We ran ωB97X-D3(BJ) on the TS for the homogeneous vapor-phase exchange of ligands that converts W(CH3)6 and Si2H6 into WH(CH3)5 and CH3SiH2SiH3 (singlet reaction channel) and found that its imaginary frequency magnitude is 137 cm⁻¹, its r(W–Si) for the extra bond linking the two reactants is 2.95 Å, its Mayer bond order of the additional W–Si bond between the two reactants is 0.31 and its Hirshfeld group charge Q of the atoms originating from the first reactant is 0.10 e.
We ran HSE06 on Ni on Zr's site in monoclinic ZrO2 in P21/c (charge +1, spin 1/2, about C1 symmetry, nucleus: Zr with 7 O at 2.03 to 2.47 Å, 2.47 Å from the atom with the most spin) (remark: not checked against measurements; a lower, rearranged state exists) and found that its quadrupolar coupling constant of ⁹¹Zr is -53.0 MHz and its asymmetry parameter η is 0.60.
We ran r²SCAN+rVV10//rev-vdW-DF2 on adsorbed RuF5 on the mixed Ru/Si-terminated (110) surface of CsCl-type RuSi with a precoverage of 4.1 I atoms per nm² (A = 0.97 nm²) (remark: the same calculation in rev-vdW-DF2 missed its lab check on clean surfaces; the surface itself rearranges; an adsorbed state may be short-lived; it may split as it lands) and found that its adsorption energy E_ads (negative = bound) is -3.16 eV and its adsorption energy difference from the bare surface (positive if weaker) is 1.38 eV.
We ran r2SCAN on migration of the phosphorus interstitial in TiSi2 in Cmcm (equilibrium site P in place of an ejected Si, saddle of highest energy on the (010) in-plane path, P with 4 nearest Si and 1 nearest Ti, host Si moved off lattice sites) and found that its closest P-Si contact is 2.09 Å, its closest P-Ti contact is 2.18 Å, its P–vacancy distance (vacancy on the nearest ideal Si site) is 1.36 Å and its P hop length is 2.00 Å.
We ran r²SCAN+rVV10//rev-vdW-DF2 on Ir(acac)(CO)2* → Ir(acac)(CO)* + CO* on Ir(211)/NH (7.7 NH per nm²) (1.82 nm² cell, acac: acetylacetonate) (remark: the same calculation in rev-vdW-DF2 missed its lab check on clean surfaces' barriers; it may split as it lands; the barrier may be far too high, as the path may not begin at the reactant's lowest pose; the surface itself rearranges; the layer rearranges into a higher form than its reference, and a lower one may exist) and found that its ETS − EIS, with the adsorbed reactant as initial state is 0.75 eV.
We ran r²SCAN-D4//ωB97X-D3(BJ) on the gas-phase reaction Ta(CH3)3Cl2 + HCOOH → Ta(HCOO)(CH3)2Cl2 + CH4 (remark: the same calculation in ωB97M-V missed its lab check on transition metals' reaction enthalpies) and found that its ΔH of reaction at 298 K is -149.8 kJ/mol.
When a free-standing (110) film of 6 cation layers cut from tetragonal (P42/nmc) HfO2 (indexed on a 3.6 × 3.6 × 5.2 Å cell, at -1.5% biaxial strain, bare) is calculated with r²SCAN+rVV10 (remark: not checked against measurements; it may have no barrier to the lower form; only metastable), the energy relative to the most stable structure found for this film is 166 meV per cation.
We ran transition-state theory on rev-vdW-DF2//r²SCAN+rVV10 on the reaction NH2* + H2O2 → OOH* + NH3 (surface group's replacement) on amorphous Si3N4 with 4.3 NH2 and 4.3 NH per nm² (simulation cell of area 1.16 nm²) (remark: not checked against measurements; its edge-sharing tetrahedra may be unusually reactive; one patch of a glass that a learned potential made) and found that its log10 k for the surface reaction of the adsorbed reactant (k in s⁻¹, 400 °C) is 4.0.